Crystal  Case  Functional  Remark  Result
H2SO5-mediated Si–Si oxidation in water at the SiH2-Si edge unit of a Si(100) cluster model (ten-atom Si cage, dangling bonds saturated with hydrogen)  3 further explicit waters, etchant at 1 mol/L, its parts already together, one-step oxidation  ωB97M-V/C-PCM//B3LYP-D4  this method missed its lab check  Gibbs free energy of the reactant complex relative to the separated reactants at 25 °C 38.8 kJ/mol; Gibbs energy of the transition state relative to the separated reactants (2 Si-O bonds form, Si-Si breaks, O-O breaks and 2 H transfers, 25 °C) 164.6 kJ/mol; product-complex free energy at 25 °C, referenced to the free reactants -442.3 kJ/mol
low quartz (silica)  Hf substituting for Si paired with Hf substituting for Si (Hf_Si–Hf_Si), charge -1, spin 1/2, about C1 symmetry, nucleus: O with 1 Si at 1.59 Å and 1 Hf at 1.95 Å, 1.95 Å from the atom with the most spin  DFT-HSE06  -  p contribution to the site's PAW-sphere spin magnetisation 0.006 electrons